Simulation summary

With LDA, we obtain for Mo2Ru2CN3 in P3m1 (under an applied pressure of 8 GPa) a density of states within about 0.2 eV of the Fermi energy of 0.822 states/eV per atom.
With PBEsol, we obtain for MgB in P63/mmc a density of states within about 0.2 eV of the Fermi energy of 0.246 states/eV per atom and a ⟨vF⟩ of 10.23 10⁵ m/s.
Calculations on Ca3Hf3Pb2C2 in P-4m2 with SCAN yield a density of states within about 0.2 eV of the Fermi energy of 0.530 states/eV per atom.
With LDA (VWN), we obtain for an isolated sheet of NbS2 a density of states within about 0.2 eV of the Fermi energy of 0.883 states/eV per atom.
With PBE, we obtain for VCo3 in I4/mmm a density of states within about 0.2 eV of the Fermi energy of 1.068 states/eV per atom, a ⟨vF⟩ of 2.497 10⁵ m/s, a spin polarisation in the vicinity of the Fermi level of -38.97 % and a max. atomic spin moment ms of 1.114 μ_B.
Calculations on Heusler Co2MnGa in Fm-3m with PBEsol yield a density of states within about 0.2 eV of the Fermi energy of 0.546 states/eV per atom, a ⟨vF⟩ of 2.048 10⁵ m/s, a spin polarisation in the vicinity of the Fermi level of 75.79 % and a max. atomic spin moment ms of 2.573 μ_B. As measured, it has an ordered moment of 3 μB (L21, for Mn).
With PBEsol, we obtain for ZnPbPSb in Pmm2 (constrained to the ZnSnPSb lattice) a density of states within about 0.2 eV of the Fermi energy of 0.147 states/eV per atom.
Calculations on Ni3Ag4 in I4/mmm with SCAN yield a density of states within about 0.2 eV of the Fermi energy of 0.647 states/eV per atom, a spin polarisation in the vicinity of the Fermi level of -49.64 % and a max. atomic spin moment ms of 0.685 μ_B.
With r2SCAN, we obtain for K2TaBiO6 in P4/mmm (remark: doubtful) a density of states within about 0.2 eV of the Fermi energy of 0.179 states/eV per atom.
With PBEsol, we obtain for rocksalt HfN in Fm-3m (ε_biax = +2.4% in the (001) plane) a density of states within about 0.2 eV of the Fermi energy of 0.306 states/eV per atom, a ⟨vF⟩ of 10.65 10⁵ m/s, an energy difference ΔE with respect to the unstrained lattice of 25.84 meV/atom and a mean biaxial stress (tension positive) of 14.70 GPa.
Calculations on ZrTa2N3 in I4/mmm with MS2 yield a density of states within about 0.2 eV of the Fermi energy of 0.391 states/eV per atom.
With PBE, we obtain for CuGeO2 in P4/nmm a density of states within about 0.2 eV of the Fermi energy of 0.269 states/eV per atom.
Calculations on Ta4PI in P4mm with rev-vdW-DF2 (remark: doubtful) yield a density of states within about 0.2 eV of the Fermi energy of 0.619 states/eV per atom.
Calculations on Au4InSn in C2 (ε_biax = +1.6% in the (001) plane) with PBE yield a density of states within about 0.2 eV of the Fermi energy of 0.329 states/eV per atom.
Calculations on BiAlPAs in Pmm2 with revPBE (remark: doubtful) yield a density of states within about 0.2 eV of the Fermi energy of 0.160 states/eV per atom.
With PBEsol, we obtain for Ta2VCN2 in P3m1 a density of states within about 0.2 eV of the Fermi energy of 0.488 states/eV per atom, a direction-averaged Drude plasma frequency of 3.682 eV, an intraband plasma frequency ωp (E ∥ ab) of 4.427 eV, a Drude plasma energy ħω_p along the c axis of 1.214 eV, a directionally averaged resistivity–mean free path product of 12.85 10⁻¹⁶ Ω m² and a ρλ perpendicular to the c-axis of 8.908 10⁻¹⁶ Ω m².
With PBE+rVV10L, we obtain for a sheet of TaMoSe4 (+2.4% biaxial strain in its plane) a density of states within about 0.2 eV of the Fermi energy of 0.523 states/eV per atom.
Calculations on Pt3Sb in I4/mmm with PBE (remark: doubtful) yield a density of states within about 0.2 eV of the Fermi energy of 0.185 states/eV per atom.
With PBEsol, we obtain for W4MoN5 in P-6m2 (+2% biaxial strain in the (0001) plane, other dimensions held) a density of states within about 0.2 eV of the Fermi energy of 0.557 states/eV per atom, an energy difference ΔE with respect to the unstrained lattice of 20.26 meV/atom and a mean biaxial stress (tension positive) of 15.85 GPa.
Calculations on GaTaCGe in R3m (constrained to the GaVCGe lattice) with PBE yield a density of states within about 0.2 eV of the Fermi energy of 0.384 states/eV per atom and a ⟨vF⟩ of 7.049 10⁵ m/s.
With PBE+D3(BJ), we obtain for InAl3N3As in P3m1 a density of states within about 0.2 eV of the Fermi energy of 0.112 states/eV per atom.
With SCAN, we obtain for TiAl3N4 in Pm-3m a density of states within about 0.2 eV of the Fermi energy of 0.172 states/eV per atom.
Calculations on LiInAuSn in F-43m with PBEsol yield a density of states within about 0.2 eV of the Fermi energy of 0.447 states/eV per atom.
With PBE, we obtain for InGaPSb in Pm (ε_biax = +1.5% in the (001) plane) a density of states within about 0.2 eV of the Fermi energy of 0.080 states/eV per atom, an energy difference ΔE with respect to the unstrained lattice of 3.695 meV/atom and a mean biaxial stress (tension positive) of 1.418 GPa.
With PBE, we obtain for WMoSi4 in C2/m (+0.75% biaxial strain in the (001) plane) a density of states within about 0.2 eV of the Fermi energy of 0.095 states/eV per atom, an energy difference ΔE with respect to the unstrained lattice of 2.302 meV/atom and a mean biaxial stress (tension positive) of 3.635 GPa.
Calculations on TaSi2CGe2 in Cm with r2SCAN (remark: doubtful) yield a density of states within about 0.2 eV of the Fermi energy of 0.407 states/eV per atom.
Calculations on IrNiCu in P3m1 with PBEsol yield a density of states within about 0.2 eV of the Fermi energy of 1.163 states/eV per atom, a ⟨vF⟩ of 2.808 10⁵ m/s, a spin polarisation in the vicinity of the Fermi level of -12.87 % and a max. atomic spin moment ms of 0.448 μ_B.
Calculations on ZrTaNb2N4 in P3m1 (ε_biax = -1.2% in the (0001) plane) with r2SCAN yield a density of states within about 0.2 eV of the Fermi energy of 0.201 states/eV per atom, an energy difference ΔE with respect to the unstrained lattice of 7.631 meV/atom and a mean biaxial stress (tension positive) of -9.156 GPa.
Calculations on BaSrRu2O6 in Imm2 with TPSS yield a density of states within about 0.2 eV of the Fermi energy of 0.297 states/eV per atom, a spin polarisation in the vicinity of the Fermi level of -70.54 % and a max. atomic spin moment ms of 1.364 μ_B.
With PBEsol, we obtain for ZrTiVSi3 in Amm2 a density of states within about 0.2 eV of the Fermi energy of 0.474 states/eV per atom.
With PBE, we obtain for NbWSi4 in C2/m a density of states within about 0.2 eV of the Fermi energy of 0.264 states/eV per atom.
With PBEsol, we obtain for L10 CuNi in P4/mmm (+1% uniaxial strain along [100]) (remark: doubtful) a density of states within about 0.2 eV of the Fermi energy of 1.155 states/eV per atom.